Simulation summary

InAgAu (P6_3/mmc) / LDA (VWN) / density of states within about 0.2 eV of the Fermi level: 0.233 states/eV per atom
Fe2CuNi5 (Pmmm), +1% biaxial strain in the (001) plane, other dimensions held / EAM (force field) / energy relative to the unstrained cell: 2.138 meV/atom / mean in-plane stress, positive in tension: 2.954 GPa